compound  symmetry  case  method  remark  result  measured
rhombohedral BaBiO₃  R3̄  -  r²SCAN + spin-orbit coupling  The undoped crystal's own electrons and holes change the coefficient by 10 μV/K or more up to 10¹⁸ per cm³ at 300 K, up to 10²⁰ at 600 K and up to 10²⁰ at 900 K, and the second set's often at heavier doping and lower temperature too. Those values, of which some even have their sign reversed, hang on the gap, and on giving electrons and holes the same relaxation time. r2SCAN usually makes a gap too narrow. HSE06 gives these bands a gap of 0.67 eV  thermopower of the undoped material at 300 K assuming DOS-proportional scattering -489 uV/K; thermopower of the undoped material at 600 K assuming DOS-proportional scattering -258 uV/K; thermopower of the undoped material at 900 K assuming DOS-proportional scattering -181 uV/K  -
TaRhSn  F-43m  at 600 K  r²SCAN  -  ω at 50% κph accumulation 71 cm-1; ω at 90% κph accumulation 151 cm-1  -
silver nickel fluoride (AgNiF₆)  P2₁/c  evaluated at temperature T = 600 K  r²SCAN+U  -  ω at 50% κph accumulation 62 cm-1; ω at 90% κph accumulation 151 cm-1  -
ceria (CeO2)  Fm-3m  -  r²SCAN  -  high-frequency relative permittivity 6.93; ionic contribution to the dielectric constant 21.6; RI 2.63; linear birefringence 0.000; reflectivity below the band gap 0.202; electronic dipole polarizability 6.37 Å³ per formula unit  electronic permittivity = 5.31 (fluorite), refractive index = 2.2 (cubic, at 5000 nm)
BeSnAsP  I2₁2₁2₁  holes  HSE06 + spin-orbit coupling  -  S at carrier concentration 1e+18 cm⁻³ and T = 300 K 346 uV/K; S at carrier concentration 1e+19 cm⁻³ and T = 300 K 184 uV/K; S at carrier concentration 1e+20 cm⁻³ and T = 300 K 95 uV/K; S at carrier concentration 1e+21 cm⁻³ and T = 300 K 36 uV/K  -
ordered ZnTe₀.₂Se₀.₈  R3m  holes  r²SCAN + spin-orbit coupling  The undoped crystal's own electrons and holes change the coefficient by 10 μV/K or more up to 10¹⁸ per cm³ at 900 K, and the second set's often at heavier doping and lower temperature too. Those values hang on the gap, and on giving electrons and holes the same relaxation time. r2SCAN usually makes a gap too narrow. HSE06 gives these bands a gap of 1.17 eV  S at carrier concentration 1e+18 cm⁻³ and T = 900 K 395 uV/K; S at carrier concentration 1e+19 cm⁻³ and T = 900 K 301 uV/K; S at carrier concentration 1e+20 cm⁻³ and T = 900 K 119 uV/K  -
cerium hafnium oxide (CeHf₇O₁₆)  P1̄  holes  HSE06  -  S at carrier concentration 1e+18 cm⁻³ and T = 900 K 748 uV/K; S at carrier concentration 1e+19 cm⁻³ and T = 900 K 550 uV/K; S at carrier concentration 1e+20 cm⁻³ and T = 900 K 351 uV/K; S at carrier concentration 1e+21 cm⁻³ and T = 900 K 150 uV/K  -
RhHf2N2  I4/mmm  -  PBEsol + spin-orbit coupling  -  Drude plasma frequency 5.3 eV; rms Fermi velocity √⟨v_F²⟩ 0.69 ×10⁶ m/s; ω_log 19 meV; λ-weighted rms phonon frequency √⟨ω²⟩ 30 meV; EPC constant λ × second moment of the phonon energy ⟨ω²⟩ 310 meV²; λ-weighted median phonon energy 16 meV  -
LaScGe  I4/mmm  -  r²SCAN  -  pressure shift rate of the highest-frequency vibrational mode 3.9 cm-1/GPa; mode Grüneisen parameter of the highest-frequency phonon 1.03; minimum Grüneisen coefficient of vibrational modes with wavenumbers of at least 50 cm-1 0.6; bulk modulus B 65 GPa  -
ZnPSeS2  C2/m  -  r²SCAN+rVV10 and r²SCAN  -  Fröhlich polaron constant α of conduction electrons 1.02; e⁻ polaron binding energy 24 meV; electron-polaron mass m_pol 0.32 m_e; hole polaron coupling constant (Froehlich alpha) 1.66; binding energy of the hole polaron 40 meV; hole polaron effective mass 0.96 m_e  -
Al2Se5  C2/m  holes  r²SCAN + spin-orbit coupling  -  S at carrier concentration 1e+18 cm⁻³ and T = 600 K 617 uV/K; S at carrier concentration 1e+19 cm⁻³ and T = 600 K 420 uV/K; S at carrier concentration 1e+20 cm⁻³ and T = 600 K 238 uV/K; S at carrier concentration 1e+21 cm⁻³ and T = 600 K 101 uV/K  -
La(CN2)Cl  P21/m  at 600 K  r²SCAN  -  frequency below which phonons contribute 50% of κL in 100 nm grains 71 cm-1; frequency below which phonons contribute 90% of κL in 100 nm grains 179 cm-1  -
Ta2GaC MAX phase  P63/mmc  -  r²SCAN  -  percent change in lattice parameter a per 1% change in volume 0.35; per cent change in c-axis length for a unit-cell volume change of 1 per cent 0.31  -
cesium lithium aluminum fluoride (Cs₂LiAl₃F₁₂)  R3̄m  -  r²SCAN  -  highest polar LO phonon frequency 785 cm-1  -
LiAg3Ru2O6  C2/m  -  r²SCAN  -  average on-site IFC (Li) 49 N/m; average on-site IFC (Ag) 128 N/m; average on-site IFC (Ru) 437 N/m; average on-site IFC (O) 207 N/m  -
ordered Ba₀.₂Sr₀.₈S  Immm  holes  r²SCAN + spin-orbit coupling  -  largest ratio of power factor to scattering time at 300 K 21 ×10¹⁰ W/(m K² s); largest ratio of power factor to scattering time at 600 K 43 ×10¹⁰ W/(m K² s); largest ratio of power factor to scattering time at 900 K 60 ×10¹⁰ W/(m K² s)  -